Rb2Cs2PBr in #166, on the lattice of Rb2Cs2PCl; HSE03 (remark: doubtful: the step to a band edge, which was taken from another method's bands, may not hold here); theoretical minimum direct band gap: 0.641 eV
InAlN2 in P3m1, +1% uniaxial strain along [0001], other dimensions held; GGA-PBEsol; theoretical minimum direct band gap: 0.848 eV [expt.: Al0.5In0.5N (alloy, wurtzite, P63mc): optical gap = 2.56 eV (film, sputtered on sapphire, degenerate n-type 10^20-10^21 cm-3, Burstein-Moss shifted)]
HgZn3S3Te in #8; HSE06+D3(BJ)-ATM; theoretical minimum direct band gap: 0.947 eV
silicon pyrophosphate in #176, -1.5% biaxial strain in the (0001) plane; HSE06@PBE; theoretical minimum direct band gap: 8.239 eV
BaHfSi3O9 in P-6c2, -0.8% biaxial strain in the (0001) plane; r²SCAN; theoretical minimum direct band gap: 5.644 eV
zinc-blende SiGe; GGA-PBEsol; theoretical minimum direct band gap: 1.643 eV
InGaSSe, 2D form; vdW-DF-cx; theoretical minimum direct band gap: 1.271 eV
Pb2BiNbO6 in #38; HSE06@PBE; theoretical minimum direct band gap: 2.901 eV